Computed values

Within DFT (r2SCAN), a (1 0 1)-oriented surface of V2Co2Zn (No. 127) (d_slab = 9.9 Å) is found to have a density of states within about 0.2 eV of the Fermi energy of 0.892 states/eV per atom. Within PBEsol+DMFT, a Ga substitutional on Ni (Ga_Ni) in La2NiPtO6 (No. 12) (substituted fraction x = 1/4) (remark: not the ground state) is found to have a max. long-lived d moment (PM state) of 1.808 μB and a largest instantaneous d-electron local moment of 1.873 μB. Hf4SeSTe6 (No. 156) was studied in HSE06+D3(BJ) (remark: doubtful: it includes the strain energy of another functional's geometry), where its formation energy referenced to the P-3m1 phases of Hf2SeTe3 and Hf2STe3 equals -0.737 meV per atom. Within HISS, a Br substitutional on O (Br_O) (site 1 of 3) in SO3 (No. 14) (substituted fraction x = 1/24) (remark: doubtful) is found to have a theoretical largest gap near EF of 3.028 eV. A neutral La vacancy in LaCuOTe (P4/nmm) (32-atom cell, from the pure elements) was studied in r²SCAN+D3(BJ), where its defect formation enthalpy ΔHf equals 7.9 eV. A (1 1 0)-oriented surface of Cs3Au2Br (No. 123) (d_slab = 11.9 Å) was studied in DFT-PBEsol, where its ionization energy equals 3.8 eV. Within DFT (r2SCAN), a (0 0 1)-oriented surface of Nb4O5 (No. 137) (d_slab = 4.8 Å) is found to have a mean NN distance of 2.014 angstrom, a height difference between the highest and lowest nuclei in the film of 3.855 angstrom and a minimum atomic pair distance r_min of 1.985 angstrom. Within hybrid DFT (HSE06), a neutral Ti-on-Ni antisite in TiNiSi4 (C2/m) (36-atom cell) is found to have a density of states within about 0.4 eV of the Fermi energy of 0.253 states/eV per atom. Al2BAs3 (No. 119) was studied in LAK, where its theoretical largest gap near EF equals 1.435 eV and its theoretical HOMO-LUMO gap equals 1.435 eV. Measurements on HfS3 (P21/m) find an optical gap of 2.8 eV (ZrSe3 type, optical absorption). HfS3 (No. 11) was studied in LC-ωPBE, where its theoretical largest gap near EF equals 6.649 eV and its theoretical HOMO-LUMO gap equals 6.649 eV. Within DFT (r2SCAN), a neutral H vacancy (V_H) (site 4 of 4) in H4MnPO5F (No. 2) (24-atom supercell, elemental reference states) (remark: doubtful: it includes the strain energy of another functional's geometry) is found to have a defect formation enthalpy ΔHf of 1.4 eV. TaNb2MoS8 (No. 25) was studied in GFN1-xTB (tight binding), where its density of states within about 0.4 eV of the Fermi energy equals 0.684 states/eV per atom. Within hybrid DFT (HSE06), a Zn substitutional on Ga (Zn_Ga) (site 1 of 3) in Ca2Pt3InGa4 (No. 21) (substituted fraction x = 1/12) is found to have a density of states within about 0.4 eV of the Fermi energy of 0.370 states/eV per atom. BaSc2S3 (P-3m1) was studied in r²SCAN+SOC, where its density of states within about 0.2 eV of the Fermi energy equals 0.464 states/eV per atom. An As substitutional on Sn (As_Sn) in Nb6MoSn (No. 200) (substituted fraction x = 1/4) was studied in DFT-PBEsol, where its energy of substitution equals -0.6 eV. A neutral Ca-on-Ga antisite (Ca_Ga) (4-fold site) in CaAuZnGa2 (No. 44) (25-atom supercell, elemental reference states) was studied in SevenNet-l3i5 (machine-learned potential), where its defect formation enthalpy ΔHf equals 0.4 eV. SrLa4 (I4/mmm) was studied in DFT-PBEsol, where its c33 equals 38.27 GPa, its c44 equals 19.23 GPa, its ν (Hill average) equals 0.224, its longitudinal wave velocity of the polycrystalline aggregate equals 2.687 km/s, its speed of sound (shear waves, polycrystal) equals 1.603 km/s and its Debye temperature from elastic constants equals 159.0 K. Within DFT (r2SCAN), a Pt substitutional on Au (Pt_Au) in L12 AuCu3 (substituted fraction x = 1/8) is found to have a unit-cell parameter a of 3.728 angstrom, a doped-site bond distance d_avg, averaged over the 12 nearest neighbours of 2.614 angstrom and a volume change per atom of -0.684 %. A Na substitutional on Ca (Na_Ca) (next to 6 Ga and 2 Ni) in Ca3NiGa3 (No. 2) (substituted fraction x = 1/12) was studied in hybrid DFT (HSE06), where its density of states within about 0.4 eV of the Fermi energy equals 0.455 states/eV per atom. Within DFT-PBEsol, a (10-11)-oriented surface of V2Pd2C (No. 166) (d_slab = 4.9 Å) is found to have an E_surf of 2.2 J m⁻². A neutral Mo-on-Ag antisite (Mo_Ag) in NbMo5PtAg (No. 25) (supercell of 32 atoms) was studied in r²SCAN+rVV10+SOC, where its density of states within about 0.4 eV of the Fermi energy equals 0.879 states/eV per atom. Within PBEsol+DMFT, Co3GaAlIn2 (No. 12) is found to have a max. long-lived d moment (PM state) of 0.294 μB, a largest instantaneous d-electron local moment of 1.374 μB and a ratio of the quasiparticle effective mass to the band mass of 1.637. Within vdW-DF3-opt1, a Cu substitutional on Nb (Cu_Nb) in NbTe4 (No. 15) (substituted fraction x = 1/6) is found to have an energy of substitution of 2.7 eV. Within EAM (force field), a (1 1 0)-oriented surface of TiTa2Mo3 (No. 123) (d_slab = 9.0 Å) is found to have an E_surf of 2.0 J m⁻². Cd substituting for Ga in In3Ga2AlSb6 (P-4m2) (1 in 4) was studied in DFT (r2SCAN), where its energy of substitution equals 0.6 eV. Within DFT (r2SCAN), a neutral Se-on-Te antisite (Se_Te) in a sheet of In2SSeTe (supercell of 35 atoms) (remark: doubtful) is found to have a work function of 5.5 eV. Mg3Rh2PdIn3 (No. 189) was studied in hybrid DFT (HSE06), where its density of states within about 0.4 eV of the Fermi energy equals 0.352 states/eV per atom. A (11-20)-oriented surface of La2PdAgGe2 (No. 187) (d_slab = 8.8 Å) was studied in DFT-PBEsol, where its E_surf equals 1.3 J m⁻². Within DFT (r2SCAN), the (010) surface of Ag2SiTe3 (Cc) (13.3 Å film) is found to have a CBM depth below vacuum of 4.5 eV. Within DFT-PBEsol, a neutral Ti-on-Al antisite in TiCoAl (Cmcm) (36-atom cell) is found to have a density of states within about 0.4 eV of the Fermi energy of 0.849 states/eV per atom. A neutral Mn-on-Mg antisite (Mn_Mg) (next to 12 Mg) in Mg14MnBi (No. 187) (supercell of 32 atoms) was studied in PBEsol+DMFT, where its max. long-lived d moment (PM state) equals 3.604 μB and its largest instantaneous d-electron local moment equals 3.690 μB. RuCo2Ag (No. 156) was studied in rev-vdW-DF2, where its density of states within about 0.2 eV of the Fermi energy equals 0.978 states/eV per atom, its Fermi-surface average of vF equals 3.094 10⁵ m/s, its spin polarization near the Fermi level equals -5.18 % and its max. atomic spin moment ms equals 1.679 μB.